Compound	System	Functional	Remark	Initial-state Zn 1s binding-energy shift (relative to its element's mean in the defect-free film) [eV]	Initial-state Zn 1s binding-energy shift (relative to the same atom without the defect) [eV]
non-crystalline Ga-Zn oxide of metal composition Ga:Zn = 1:2	Zn atom (neighbours O at 1.88, 1.89 and 1.93 Å; nearest metal Ga at 2.91 Å; 2.44 Å from the defect) at interstitial H (charge +1; as a hydroxyl; nearest metals Ga at 2.4 Å, Zn at 2.4 Å, Zn at 2.4 Å, Zn at 2.7 Å and Zn at 2.9 Å)	DFT-r2SCAN	not checked against measurements; a learned potential made the glass; includes a lasting rearrangement of the glass; without the cell's charged background, about 0.2 eV higher per unit of positive charge; with the core hole its sign may differ	1.21	1.01
InGaZnO4 (amorphous, low density, 4.75 g/cm³)	Zn atom (bonded to 4 O; to 3 O without the defect; 2.55 Å from the defect) at interstitial H (charge -1; as a hydroxyl; nearest metals Ga at 2.4 Å, Zn at 2.6 Å, In at 2.8 Å, Zn at 3.3 Å and Zn at 3.4 Å)	DFT-r2SCAN	not checked against measurements; a learned potential made the glass; metals trap two of the electrons, and in HSE06 such forms are almost never as stable as charge +1; includes a lasting rearrangement of the glass; without the cell's charged background, about 0.2 eV higher per unit of positive charge; with the core hole its sign may differ	-0.14	-0.95
non-crystalline In-Zn oxide of metal composition In:Zn = 1:3	Zn atom (bonded to 4 O; to 5 O without the defect; 2.07 Å from the defect) at an O vacancy (charge 0; the missing O was bonded to 1 In and 3 Zn; nearest metals Zn at 1.7 Å, In at 1.9 Å, Zn at 2.1 Å, Zn at 2.4 Å and Zn at 3.2 Å)	DFT-r2SCAN	not checked against measurements; a learned potential made the glass; it may ionize in a larger cell; with the core hole its sign may differ	0.32	0.77
a-In–Ga–Zn–O with cation ratio In:Ga:Zn = 1:1:4	Zn atom (bonded to 4 O; 3.89 Å from the defect) at an O vacancy (charge +2; the missing O was bonded to 1 In, 1 Ga and 2 Zn; nearest metals Zn at 1.7 Å, Zn at 2.1 Å, Ga at 2.3 Å, In at 2.7 Å and Zn at 3.1 Å)	DFT-r2SCAN	not checked against measurements; a learned potential made the glass; without the cell's charged background, about 0.2 eV higher per unit of positive charge; with the core hole its sign may differ	0.28	0.10